Simulation summary

compound  space group  functional  remark  result
monoclinic La₄₇Ni₁₅ZnC  No. 8  r²SCAN  the magnetic order is undecided  max. atomic moment 0.08 μB; magnetisation μ0M 0.03 T; absolute spin polarisation at the Fermi level 5 %
cubic Mg₃WO₆  No. 206  r²SCAN  -  volumetric mass density 5.45 g cm⁻³; energy above the convex hull of competing phases 44 meV/atom; cohesive energy 5.75 eV atom⁻¹
hexagonal RaBiO₂(BO₃)  No. 190  r²SCAN  -  cell volume per atom 15 Å3/atom
monoclinic ScInSnS₃  No. 11  r2SCAN+rVV10  -  B0 29 GPa